Compound, Symmetry, Theory, Spectral position of the reflectivity minimum [nm], dip reflectance [%]
Ba3Ga2Ge4In2, P-3m1, DFT-r2SCAN, 610, 41